DFT results

| Compound | Symmetry | System | Theory | Remark | Valence band maximum below the vacuum level [eV] | measured |
|---|---|---|---|---|---|---|
| MoSeTe | P63mc | sheet, 2 layers | LDA | doubtful | 5.52 | - |
| GaHgScO₄ | R3m | (11-20) surface, 6.7 Å slab | LDA | - | 6.65 | - |
| cubic GaP | - | (110) surface, 5.8 Å slab | HSE06@PBE | - | 5.81 | ionisation energy = 5.98 eV (single crystal, (110) face, 1x1 surface) |
| Sc2SeTe2 | - | sheet | PBE | doubtful | 5.42 | - |
| Ag2CO3 | P21/m | (001) surface, 4.9 Å film | PBEsol | - | 5.80 | - |
| GaS | - | sheet | HSE06@PBE | - | 6.74 | - |
| GaBAs₂ | R3m | (11-20) surface, 7.4 Å slab | HSE03 | - | 5.27 | - |
| MgSiO₃ | C2/m | (100) surface, 6.3 Å slab | LAK | - | 8.13 | - |